| crystal | symmetry | case | method | remark | maximum zone-center phonon frequency (no LO-TO splitting) [cm⁻¹] |
|---|---|---|---|---|---|
| VPd | P4/nmm | - | PET-OMat-S (machine-learned potential) | without LO-TO splitting | 258 |
| ScCa2BiO6 | R3 | +1.12% shear strain between [0001] and [11-20] | r²SCAN | without LO-TO splitting | 675 |
| ordered Sc0.6Ga0.2Al0.2N | I4mm | - | r²SCAN | without LO-TO splitting | 784 |
| CsMgAgS2 | Cmme | -3% biaxial strain in the (010) plane | r²SCAN | without LO-TO splitting | 406 |
| LiBa2NS | P4/mmm | - | LDA | without LO-TO splitting | 575 |
| LaBi2O4Br | P4/mmm | - | r²SCAN+D3(BJ)-ATM | without LO-TO splitting | 515 |
| ordered Cs0.4Li0.6At | C2/m | +1.2% biaxial strain in the (100) plane | HSE | without LO-TO splitting | 282 |
| beta1-Cu3Al | Fm-3m | -1% uniaxial strain along [001] | LDA | without LO-TO splitting | 301 |
| Zr2Sn | I4/mmm | - | HSE | without LO-TO splitting | 214 |
| ordered Ta0.5Nb0.5PO5 | Amm2 | - | SevenNet-0 (machine-learned potential) | without LO-TO splitting | 1026 |
| ordered AlP0.5As0.5 | P3m1 | - | PET-OMAD-S (machine-learned potential) | without LO-TO splitting | 409 |
| PtAgZn2 | Fm-3m | - | PET-OMAD-S (machine-learned potential) | without LO-TO splitting | 177 |
| AgCu2AsTe4 | Pmn21 | - | GGA-PBEsol | without LO-TO splitting | 200 |
| Zn2STe | P3m1 | - | PET-OMat-S (machine-learned potential) | without LO-TO splitting | 309 |
| Heusler MnPd2In | - | +1.5% biaxial strain in the (001) plane, other dimensions held | HSE | without LO-TO splitting | 171 |
| ScZrZnCd | I4/mmm | on the lattice of YZrZnCd | HSE | without LO-TO splitting | 205 |